We ran detailed balance with unit sticking on rev-vdW-DF2 on MoOCl<sub>2</sub>* on Mo(111) (remark: this method missed its lab check on binding energies) and found that its log10 of the desorption rate constant in s⁻¹ (200 °C) is -50.2, its log10 of the desorption rate constant in s⁻¹ (300 °C) is -38.2 and its log10 of the desorption rate constant in s⁻¹ (400 °C) is -29.7.
We ran rev-vdW-DF2 on chd adsorbed on Si-terminated hexagonal MoSi2(10-11) (chd: 1,3-cyclohexadiene) (remark: this method missed its lab check on binding energies) and found that its harmonic free energy of adsorption at 10 Pa (200 °C) is -0.10 eV, its harmonic free energy of adsorption at 10 Pa (300 °C) is 0.18 eV and its harmonic free energy of adsorption at 10 Pa (400 °C) is 0.45 eV.
When the gas-phase reaction SiEtCl3 → SiHCl3 + C2H4 is calculated with transition-state theory on r²SCAN-D4//PBE0-D3(BJ) (remark: not checked against measurements), the log10 of the high-pressure rate constant in s⁻¹ (200 °C) is -24.7, the log10 of the high-pressure rate constant in s⁻¹ (300 °C) is -18.2 and the log10 of the high-pressure rate constant in s⁻¹ (400 °C) is -13.6.
We ran DD-RSH-CAM on a F interstitial defect (F<sub>i</sub>) in quartz (silicon(IV) oxide) in P3<sub>2</sub>21 (remark: a lower state may be missing; the guest may have taken a host atom's site; the host's gap may be too wide; this method missed its lab check) and found that its transition level above valence band (+1/0) is 2.98 eV and its transition level below conduction band (+1/0) is 7.94 eV.
We ran DD-r²SCAN on a Rh dopant on a Si site (Rh<sub>Si</sub>) in 4H-carborundum (lowest formation energy configuration for each q) (remark: not checked against measurements) and found that its relaxation volume (charge +1, Fermi level at the valence band top) is 4.2 Å³, its relaxation volume (charge +1, Fermi level at the conduction band bottom) is 4.7 Å³, its slope of the formation energy with tensile biaxial strain in the (001) plane (charge +1, Fermi level at the valence band top) is -144 meV/% and its slope of the formation energy with tensile strain under uniaxial stress along [100] (charge +1, Fermi level at the valence band top) is -57 meV/%.
When the Cu + As system (two neutral atoms in free space) (lowest-energy state found, with respect to the isolated atoms) is calculated with scalar-relativistic LDA (remark: not checked against measurements), the interaction energy (0.6 Å apart) is 828.2 eV, the interaction energy (0.7 Å apart) is 477.9 eV, the interaction energy (0.8 Å apart) is 282.9 eV, the interaction energy (0.9 Å apart) is 164.3 eV, the interaction energy (1 Å apart) is 96.23 eV and the interaction energy (1.1 Å apart) is 57.50 eV.
When the reaction Ta((CH3)3CN)(N(CH3)2)2(NH2)* → Ta((CH3)3CN)(N(CH3)2)2(NH)* + H* on N-terminated ε-TaN(10-11) is calculated with RPBE//rev-vdW-DF2 (remark: this method puts whole depositions too far uphill), the reaction energy (each species adsorbed separately) is -1.90 eV.
When the N–H complex (N<sub>O</sub>–H<sub>i</sub>) in InGaZnO<sub>4</sub> (indium gallium zinc oxide) in P2/m (Ga and Zn ordered in rows, charge 0, on the O site with 2 Ga at 1.90 Å and 2 Zn at 1.99 to 2.34 Å, atom: Zn with 4 O at 1.95 to 2.29 Å and 1 N at 2.01 Å, 2.0 Å from the defect) is calculated with HSE06 ΔSCF on r²SCAN geometries (remark: such values missed their lab check, which had only other elements), the core-level Zn 2p binding-energy shift (relative to the perfect crystal) is -0.10 eV.
When a Zn atom (bonded to 4 O at 1.91 to 2.01 Å) in a-InGaZnO (In:Ga:Zn = 1:3:2) (defect-free, melt-quenched sample 1) is calculated with r²SCAN with semicore states (remark: such values missed their lab check; a learned potential made the glass), the quadrupole coupling C_Q of ⁶⁷Zn is 23.0 MHz.
When H2O adsorbed on a full inhibitor layer of ethanol (bound by EtOH → C2H5O* + ½ H2; 6.7 per nm²) on bare W(110) (1.48 nm² cell) is calculated with RPBE//r²SCAN+rVV10 (remark: r2SCAN+rVV10 missed its lab check on layers' densities and losses; includes a rearrangement of the surface), the molecular adsorption energy (negative if bound) is 0.29 eV.
We ran RPBE + transition-state theory with r²SCAN vibrations on Ti-Si divacancy in TiSi2 in Cmcm (remark: the same calculation in r2SCAN missed its lab check on diffusion in compounds; a lower path may exist) and found that its log10 of the defect's own diffusion coefficient in cm²/s at 300 °C (along a) is -18.8.
We ran rev-vdW-DF2 on r²SCAN+rVV10 geometries on the reaction P=O + H2O → P(OH)-OH of one molecule with one P=O bond in BPSG oxide with atomic ratios B/Si = 3/14 and P/Si = 2/14 (simulation cell Si<sub>28</sub>B<sub>6</sub>P<sub>4</sub>O<sub>75</sub>) (for one 1.46 Å P=O bond chosen for a low-energy transition state, attacked P bonded to 4 O, double-bonded O to 1 P) (remark: barely checked against measurements; the glass is a bond-switching model; other bonds change too; probably about 0.2 eV too low, to judge by coupled cluster on molecules; a higher saddle may lie on the way) and found that its transition-state energy (relative to the free gas and the empty glass) is 0.49 eV and its activation barrier (from the molecule's lowest state beside the bond) is 0.48 eV.